[HSE] zinc-blende GaP (F-43m), Ta on Ga's site, charge 0, spin 1, about Td symmetry, nucleus: Ta with 4 P at 2.42 to 2.43 Å, part of the defect and with the most spin (remark: transition-metal guests' couplings missed their lab check; the orbital term is left out, and may be large; the isotropic part lacks core polarization; in a test radical the isotropic part was over 25% off the all-electron value): axial ¹⁸¹Ta hyperfine coupling b (A∥ = a + 2b) = 0.00 MHz